Computed values

Task: estimate the HSE06 on r²SCAN geometries result for SiC (polytype 3C, space group F-43m, dopant Tl, C-site dopant occupancy 3.12%, concentration 1.5×10²¹ cm⁻³) (neutral dopants in a periodic supercell, undoped r2SCAN lattice parameters, without SOC) (remark: not checked against measurements).
Answer: computed mean energy of the second-lowest majority-spin impurity band in the gap (above the valence band edge) 1.89 eV, computed bottom of the second-lowest majority-spin impurity band in the gap (above the valence band edge) 1.70 eV, computed top of the second-lowest majority-spin impurity band in the gap (above the valence band edge) 2.06 eV, filling of the second-lowest majority-spin impurity band in the gap 100 %, share on Tl of the second-lowest majority-spin impurity band in the gap 30 % and share on Tl's neighbors of the second-lowest majority-spin impurity band in the gap 24 %